Simulation summary

Crystal  Space group  Case  Method  Remark  Formation enthalpy [eV]
NaAlP$_2$S$_6$  Fdd2  neutral aluminum vacancy, vs. pure elements, 40 atoms/cell  r²SCAN+D3(BJ)-ATM  -  5.9
IrPt2CuAl8  C222  neutral Al vacancy (next to 11 Al, 1 Cu, 1 Ir and 2 Pt), 36-atom cell, from the pure elements  DFT (PBEsol)  -  1.7
Hf3Si3N8  C2  neutral N vacancy (site 3 of 4), 28-atom cell, from the pure elements  BLYP  doubtful: it includes the strain energy of another functional's geometry  3.2
Rh4ZnGe2  P4/mmm  neutral N interstitial, 28-atom cell, from the pure elements  hybrid DFT (HSE06)  doubtful: it includes the strain energy of another functional's geometry  2.7
Ti$_5$Pt$_3$  Cmmm  neutral titanium vacancy (site 1 of 3), Pt-rich environment, 32 atoms per supercell  DFT (PBEsol)  -  1.0
Sc4InN3  P63/mmc  neutral N vacancy (site 2 of 2), 48-atom cell, from the pure elements  DFT (PBEsol)  -  4.6
Zr$_3$Ta$_5$C$_8$  C2/m  neutral carbon vacancy (site 3 of 4), vs. pure elements, 48 atoms/cell  r²SCAN+SOC  doubtful: it includes the strain energy of another functional's geometry  0.7
Cs$_2$LiCoC$_6$N$_6$  Fm-3m  neutral nitrogen vacancy, vs. pure elements, 32 atoms/cell  DFT (PBEsol)  -  4.9
MgAu$_6$  P4/mmm  neutral gold vacancy (8-fold site), Mg-rich environment, 28 atoms per supercell  DFT (r2SCAN)  -  0.6
Mo$_2$VReTe$_8$  Imm2  neutral interstitial molybdenum, vs. pure elements, 24 atoms/cell  SevenNet-l3i5 (machine-learned potential)  doubtful: it includes the strain energy of another functional's geometry  0.5
Mg$_3$Y$_3$Rh$_2$Zn  P31m  neutral interstitial oxygen atom, vs. pure elements, 27 atoms/cell  GAM  doubtful: it includes the strain energy of another functional's geometry  -3.2
Ti3NbPt12  P4/mmm  neutral He interstitial, 32-atom cell, from the pure elements  DFT (r2SCAN)  -  4.1